DFT results

1. CoFe (#65), pressure: 4 GPa: PBEsol calculated band gap 0.00 eV; vs experimental value: CoFe (phase not stated) at ambient pressure: band gap = 0 eV (metallic, no gap)
2. ZrTi2SnTe8 (#12): PBE+D3(BJ) calculated band gap 0.00 eV